Mo (Im-3m), C-S pair (interstitial C and S on Mo's site), 108-site supercell by r²SCAN -> C–S distance in the lowest-energy configuration found 1.77 angstrom